Si(001)-(2×1) with SB steps having rebonded edges and H passivation away from the reaction site, reaction AsH2C(CH3)3(g) → AsHC(CH3)3* + H* (dissociative adsorption) at the two atoms of the upper terrace's last dimer (bare Si and bare Si), 4.73 nm² slab cell | transition-state theory on HSE06-D3(BJ)//r²SCAN+rVV10 (remark: r2SCAN+rVV10 missed its lab check on barriers) | log k (base 10, s⁻¹) referenced to the adsorbed state, T = 400 °C: 9.2 | log k (base 10, s⁻¹) referenced to the adsorbed state, T = 600 °C: 10.1 | log k (base 10, s⁻¹) referenced to the adsorbed state, T = 800 °C: 10.6 | log k (base 10, s⁻¹) referenced to the adsorbed state, T = 1000 °C: 11.0
a-SiO2 with a surface Si-CH3 concentration of 4.1 × 10¹⁴ cm⁻², etch step (*O)3Si(CH3) + HF(g) + NH3(g) → (*O)2SiF(CH3) + *OH + NH3(g) (HF breaking the Si-O back bond, with NH3 as the proton's relay), reaction site: Si, initial bonds to O: 1.61, 1.64 and 1.66 Å, to C: 1.84 Å, bond broken: 1.66 Å, cell area: 1.45 nm² | transition-state theory on r²SCAN+rVV10 (remark: this method missed its lab check on barriers; may include the release of crowding strain; one patch of a glass that a learned potential made; one site of one small amorphous model) | decadic logarithm of the barrier-crossing rate constant in s⁻¹ from the adsorbed state at 25 °C: 5.8 | decadic logarithm of the barrier-crossing rate constant in s⁻¹ from the adsorbed state at 250 °C: 8.3 | decadic logarithm of the barrier-crossing rate constant in s⁻¹ from the adsorbed state at 600 °C: 9.6